Simulation summary

Formula, Space group, Case, observed, Theory, γ_surf [J m-2]
SiC (10-10) surface, "P6_3/mmc, No. 194", 4.9 Å film, "SiC (hexagonal, P63mc): mean surface energy 3 J/m²", GGA-PBEsol, 2.90